monoclinic zirconium oxide in P2_1/c, No. 14, Zr-site Si next to interstitial O, charge -1, spin 1/2, about C1 symmetry, nucleus: Zr with 8 O at 2.07 to 2.40 Å, 2.26 Å from the atom with the most spin by DD-PBE0 on HSE06 geometries (remark: this charge is never the stable one) → ⁹¹Zr quadrupole coupling constant C_Q 19.5 MHz, ∫(ρ↑ − ρ↓) dV over the atom's Voronoi cell -0.010 electrons
NbSi2 in P6222, Mn migration by the vacancy mechanism, on Nb's site, paired with a vacancy of Nb by optB86b-vdW on r²SCAN geometries (remark: the same calculation in r2SCAN missed its lab check; an upper bound; a lower path may be missing) → diffusion activation energy at constant vacancy concentration 4.43 eV
the reaction Mo(CO)6* → Mo(CO)5* + CO* on Mo/Si-terminated tetragonal MoSi2(110) by harmonic transition-state theory on optB88-vdW//rev-vdW-DF2 (remark: the same calculation in rev-vdW-DF2 missed its lab check on barriers; DFT didn't follow the whole path; the saddle is mainly another motion than the bond's breaking) → log₁₀ of the forward rate constant k_f (s⁻¹) at 200 °C 9.1, log₁₀ of the forward rate constant k_f (s⁻¹) at 300 °C 9.7, log₁₀ of the forward rate constant k_f (s⁻¹) at 400 °C 10.1, log10 of the reaction probability per gas-surface collision at 300 °C 0.0
decomposition of surface-bound CH3CH2OH to surface-bound CH2CH2OH and H on Ru(0001) with 11.8 coadsorbed F atoms per nm², surface cell area 1.02 nm² by rev-vdW-DF2 (remark: this method missed its lab check on clean surfaces' barriers; the barrier may be too high, as the path starts above the reactants' lowest state) → activation barrier relative to the adsorbed reactant 1.66 eV, reverse activation barrier from the separately adsorbed products 0.21 eV, ΔE_TS relative to the clean surface (gas-phase reference for both) 0.35 eV
gaseous In(NMe3), name: (trimethylamine)indium by binary-encounter-Bethe (BEB) theory on G0W0 levels//ωB97X-D3(BJ) (remark: not checked against measurements) → total electron-impact ionization cross section Q_ion(50 eV) 16.9 Å², total electron-impact ionization cross section Q_ion(70 eV) 17.4 Å², total electron-impact ionization cross section Q_ion(100 eV) 16.6 Å², total electron-impact ionization cross section Q_ion(200 eV) 13.1 Å², total electron-impact ionization cross section Q_ion(500 eV) 7.73 Å², total electron-impact ionization cross section Q_ion(1000 eV) 4.72 Å²
monoclinic HfO2 in P21/c, F on O's site next to Y on Hf's site, charge +1, spin 1/2, on the O site with 3 Hf at a mean 2.08 Å, about C1 symmetry, nucleus: Hf with 7 O at 2.04 to 2.24 Å, 2.15 Å from the atom with the most spin by HSE06 → ∫(ρ↑ − ρ↓) dV over the atom's Voronoi cell -0.012 electrons, PAW-sphere p spin population of the atom -0.001 electrons, integrated d spin density inside the atomic PAW sphere -0.012 electrons
the reaction Cu(hfac)(vtms)(g) + 11/2 H2O2(g) → Cu(s) + vtms(g) + 5 CO2(g) + 3 H2O(g) + 6 HF(g), hfac: hexafluoroacetylacetonate, vtms: vinyltrimethylsilane, SiC5H12 by CCSD(T) with measured sublimation enthalpies → enthalpy of reaction at 298 K -20.18 eV
zincblende boron nitride, B-site Be next to N-site O, lowest formation energy configuration for each q by DD-r²SCAN (remark: not checked against measurements) → lowest principal value of the force dipole tensor at defect charge q = 0 (positive when it dilates the crystal) 4.5 eV, intermediate eigenvalue of the elastic dipole tensor in charge state 0 (positive for lattice expansion) 6.3 eV, largest principal value of the elastic dipole tensor in charge state 0 (positive for lattice expansion) 6.3 eV
a-Ga-Zn-O (cation ratio Ga:Zn = 2:1), Ga atom (neighbours O at 1.84, 1.88 and 1.94 Å; H at 1.60 Å; nearest metal Ga at 2.86 Å; 1.6 Å from the defect) at an O vacancy holding two H (charge 0; as two H on metals; the missing O was bonded to 2 Ga and 1 Zn; nearest metals Ga at 2.0 Å, Zn at 2.0 Å, Ga at 2.3 Å, Ga at 3.2 Å and Ga at 3.2 Å) by r²SCAN ΔSCF (remark: not checked against measurements; a learned potential made the glass) → Ga 2p BE shift vs. mean Ga BE of the defect-free film 0.26 eV
ZB gallium(III) arsenide, As-site N next to a H interstitial, total spin moment of 1 μB in the 0 charge state and 0 μB in the -1 charge state, with a metastable structure in the -1 charge state by r²SCAN + one-dimensional multiphonon theory with HSE06 coupling (remark: one charge would lose its carrier to a band; such values missed their lab check badly, and real capture can be far faster) → direct multiphonon-emission cross section for conduction-band electron capture at 300 K, q = 0 1.8e-17 cm²
the reaction SiClOCH(CH3)2* → SiOCH(CH3)2* + Cl* on Si/Ti-terminated C54-TiSi2(131) (axes a < b < c) by harmonic transition-state theory on optB88-vdW//rev-vdW-DF2 (remark: the same calculation in rev-vdW-DF2 missed its lab check on barriers; no saddle, and the path may rise further) → log₁₀ of the forward rate constant k_f (s⁻¹) at 200 °C 12.4, log₁₀ of the forward rate constant k_f (s⁻¹) at 300 °C 12.4, log₁₀ of the forward rate constant k_f (s⁻¹) at 400 °C 12.5, log10 of the reverse reaction rate per site in s⁻¹ at unit coverages and 300 °C 6.6
an extra C atom in amorphous TaN, mean over cells, without zero-point energy by r²SCAN (remark: not checked against measurements; a most stable site has a host atom moved to another place, and a lower one may have been missed; an unconverged hop may be higher; leaves out a cell with no converged saddle; for H in metallic glasses such barriers are mostly above the measured ones; a learned potential made the glass) → activation energy for diffusion 4.28 eV
3C-SiC in F-43m, Cu on Si's site, 3C polytype, charge +1, spin 1, about C3v symmetry, nucleus: Si with 4 C at 1.88 to 1.89 Å, 3.06 Å from the atom with the most spin, mean of 3 alike by PBEsol on HSE06 geometries (remark: the isotropic part lacks core polarization) → isotropic hyperfine constant a(²⁹Si) 5.67 MHz, ²⁹Si anisotropic HFCC A_aniso (A∥ = A_iso + 2A_aniso) 0.11 MHz
alpha-Al2O3 in R-3c, C on O's site next to Ga on Al's site, charge +1, spin 1/2, about C1 symmetry, nucleus: O with 1 C at 1.52 Å and 3 Al at 1.86 to 2.08 Å, 1.52 Å from the atom with the most spin by PBEsol on HSE06 geometries (remark: this charge is never the stable one) → a_iso(¹⁷O) -1.57 MHz, ¹⁷O anisotropic HFCC A_aniso (A∥ = A_iso + 2A_aniso) -7.95 MHz, ¹⁷O nuclear quadrupole coupling e²Qq/h -8.33 MHz, ∫(ρ↑ − ρ↓) dV over the atom's Voronoi cell 0.040 electrons
a-In-Zn-O (cation ratio In:Zn = 1:3), O atom (bonded to 1 In and 3 Zn; 3.03 Å from the defect) at an O vacancy with one H 3.2 Å away (charge -1; as H on metal; the missing O was bonded to 4 Zn; the metals nearest to the vacant site are Zn at 1.5 Å, Zn at 1.6 Å, Zn at 2.0 Å, Zn at 2.7 Å and Zn at 3.2 Å) by LAK on r²SCAN geometries (remark: such values missed their lab check; a learned potential made the glass; it may ionize in a larger cell; metals trap two of the electrons, and in HSE06 such forms are almost never as stable as charge +1) → ¹⁷O quadrupole coupling constant (C_Q) -2.43 MHz
isolated B adatom on Fe(100) by transition-state theory on RPBE (remark: the same calculation in r2SCAN+rVV10 missed its lab check on barriers) → per-path rate constant for hopping in the lowest-barrier direction at 25 °C 1e-09 s⁻¹, per-path rate constant for hopping in the lowest-barrier direction at 100 °C 2.9e-05 s⁻¹, per-path rate constant for hopping in the lowest-barrier direction at 250 °C 3.5 s⁻¹, per-path rate constant for hopping in the lowest-barrier direction at 400 °C 2400 s⁻¹
the reaction Rh(CH2CHCHCH2)(Cp)* → Rh(CH2CHCHCH)(Cp)* + H* on Rh(111) precovered with 5.7 NH per nm², 1.57 nm² cell by RPBE//rev-vdW-DF2 (remark: an adsorbate's ring lies on the surface, and has nearly left its metal; an adsorbed state may be short-lived; the reactant is unbound in this method, so this means little) → activation barrier relative to the adsorbed reactant 1.05 eV
decomposition of surface-bound Al(CH3)F to surface-bound AlF and CH3 on aluminum-terminated Ni2Al3(10-11) by RPBE//rev-vdW-DF2 (remark: this method puts whole depositions too far uphill) → ΔE of reaction with adsorbates at infinite separation -0.40 eV
single N adatom on clean RuO2(110) by transition-state theory on r²SCAN+rVV10 with rev-vdW-DF2's prefactor (remark: this method missed its lab check on barriers; the adatom is metastable, as it's lower once it enters or rearranges the surface; the slab's magnetism may be an artefact; the prefactor is assumed, and may be tenfold off) → per-path rate constant for hopping in the lowest-barrier direction at 25 °C 8.3e-15 s⁻¹, per-path rate constant for hopping in the lowest-barrier direction at 100 °C 1.9e-09 s⁻¹, per-path rate constant for hopping in the lowest-barrier direction at 250 °C 0.0026 s⁻¹, per-path rate constant for hopping in the lowest-barrier direction at 400 °C 6.5 s⁻¹
clean Y2O3(111) surface of the bixbyite phase, reaction Y(tfac)2* + Htfac(g) → Y(tfac)3* + H* (on O) (tfac = trifluoroacetylacetonate) at a top Y atom (originally bonded to 5 O), 1.94 nm² surface cell by r²SCAN+rVV10 (remark: not checked against measurements; a state may be metastable) → ligand-uptake reaction energy -2.37 eV
α-cristobalite SiO2(101) with 4.9 single silanols per nm², band of the Si-O stretch of OH bonded to Si (3 modes per cell) at the reacting site after the step O-HfCl3* + N2H4 → O-HfCl2(NHNH2)* + HCl (earlier: HfCl4 binds at O-H and loses Cl as HCl), 1.6 nm² cell by PBEsol (remark: such values missed their lab check in r2SCAN+rVV10; another conformer than in r2SCAN+rVV10; the product may have lower forms) → intensity-weighted mean harmonic frequency 949 cm-1
amorphous indium gallium zinc oxide with an atomic ratio of In:Ga:Zn = 1:3:6, O atom (bonded to 1 Ga and 2 Zn; 3.93 Å from the defect) at interstitial H (charge -1; as a hydroxyl; nearest metals Zn at 2.4 Å, Ga at 2.4 Å, Ga at 2.6 Å, Ga at 2.8 Å and Zn at 3.1 Å) by HSE06 on r²SCAN geometries (remark: such values missed their lab check; a learned potential made the glass; metals trap two of the electrons, and in HSE06 such forms are almost never as stable as charge +1) → ¹⁷O quadrupole coupling constant (C_Q) 5.28 MHz
nitrided SiO2 on (001) silicon, O atom (bonded to 2 Si at 1.59 to 1.71 Å with an angle of 144°; 3.0 Å from the defect's centre; 1.6 Å into the amorphous SiO2 from the interface) at a regular Si-Si bond with added N (charge -1; 1.0 Å into the Si from the interface) in a stack by HSE06 ΔSCF (remark: atoms' shifts narrowly missed their lab check; one small model of the interface) → defect-induced shift in the O 1s binding energy of the same atom -1.64 eV
a single In adatom at an A step (with a square microfacet) of Hf(0001) by transition-state theory on RPBE with PBEsol's prefactor (remark: the same calculation in r2SCAN+rVV10 missed its lab check on barriers; the slab's magnetism may be an artefact; the prefactor is assumed, and may be tenfold off) → per-path rate constant for interlayer exchange down the step at 25 °C 8.8 s⁻¹, per-path rate constant for interlayer exchange down the step at 100 °C 1700 s⁻¹, per-path rate constant for interlayer exchange down the step at 250 °C 690000 s⁻¹, per-path rate constant for interlayer exchange down the step at 400 °C 1.9e+07 s⁻¹